Density, by material and method

Zr(BH4)4 (P-43m). In the lab it is 1.13 g/cm³, 1.179 g/cm³ and 1.11 g/cm³. Calculations give 1.3 g/cm³ with r2SCAN+rVV10.

LaOCl (P4/nmm). In the lab it is 5.41 g/cm³ (PbFCl type, X-ray density from lattice constants, X-ray diffraction). Calculations give 5.578 g/cm³ with GGA-PBEsol and 5.744 g/cm³ with DFT-LDA.

xanthoconite Ag3AsS3. In the lab it is 5.54 g/cm³ (xanthoconite), 5.5 g/cm³ (xanthoconite) and 5.53 g/cm³ (xanthoconite, X-ray cell). Calculations give 5.39 g/cm³ with r2SCAN meta-GGA and 5.21 g/cm³ with HSE06 hybrid DFT.

Pu2C3-type Ce2C3. Experiment gives 6.97 g/cm³ and 6.9 g/cm³. Calculations give 7.08 g/cm³ with r2SCAN meta-GGA and 7.06 g/cm³ with GGA-PBE.

high cristobalite (SiO2). In the lab it is 2.2 g/cm³ (β-cristobalite (high), high-temperature phase). Calculations give 1.949 g/cm³ with DFT-LDA, 1.968 g/cm³ with r2SCAN meta-GGA, 1.942 g/cm³ with GGA-PBEsol, 1.97 g/cm³ with HSE06 hybrid DFT, 1.921 g/cm³ with GGA-PBE and 2 g/cm³ with r2SCAN0.

RhBi2 (P21/c). In the lab it is 11.86 g/cm³ (arsenopyrite, 298 K). Calculations give 11.63 g/cm³ with r2SCAN meta-GGA, 11.88 g/cm³ with GGA-PBEsol, 11.36 g/cm³ with GGA-PBE and 11.81 g/cm³ with r2SCAN+rVV10.

cubic Zn2Ti3O8. Experiment gives 4.52 g/cm³ (ordered spinel, X-ray density). Calculations give 4.58 g/cm³ with r2SCANh, 4.53 g/cm³ with HSE06 hybrid DFT, 4.54 g/cm³ with r2SCAN+U and 4.55 g/cm³ with r2SCAN meta-GGA.

beta-SnB4O7. Measurements give 4.44 g/cm³ (β, calculated from X-ray cell). Calculations give 4.45 g/cm³ with HSE06 hybrid DFT, 4.44 g/cm³ with r2SCAN meta-GGA, 4.48 g/cm³ with r2SCAN+rVV10 and 4.46 g/cm³ with GGA-PBEsol.

Cs2CoCl4 (Pnma). In the lab it is 3.34 g/cm³ (K2SO4 type, electron diffraction). Calculations give 3.31 g/cm³ with r2SCAN meta-GGA and 3.44 g/cm³ with r2SCAN+U+rVV10.

USi3 (Pm-3m). Measurements give 8.15 g/cm³ (L12 type, X-ray), 8.12 g/cm³ (X-ray) and 8.3 g/cm³. Calculations give 8.46 g/cm³ with GGA-PBEsol, 8.21 g/cm³ with GGA-PBE and 8.2 g/cm³ with r2SCAN meta-GGA.

FePO4-II. Experiment gives 3.84 g/cm³ (ε, metastable high-pressure polymorph) and 3.86 g/cm³ (ε, average of three determinations, metastable high-pressure phase, crystal structure). Calculations give 3.876 g/cm³ with GGA-PBEsol, 3.91 g/cm³ with r2SCAN+U+rVV10, 3.86 g/cm³ with r2SCAN meta-GGA, 3.85 g/cm³ with r2SCAN+U, 3.92 g/cm³ with r2SCAN+rVV10, 3.694 g/cm³ with GGA-PBE and 3.84 g/cm³ with HSE06 hybrid DFT.

CoAsS (P213). Experiment gives 6330 kg/m³, or 6.33 g/cm³ (cobaltite), 6.275 g/cm³ (cobaltite, NiSbS type, 298 K, X-ray diffraction) and 6.4 g/cm³ (cobaltite). Calculations give 6.41 g/cm³ with r2SCAN meta-GGA, 6.34 g/cm³ with GGA-PBE, 6.498 g/cm³ with HSE06 hybrid DFT, 6.47 g/cm³ with r2SCAN+rVV10 and 6.629 g/cm³ with GGA-PBEsol.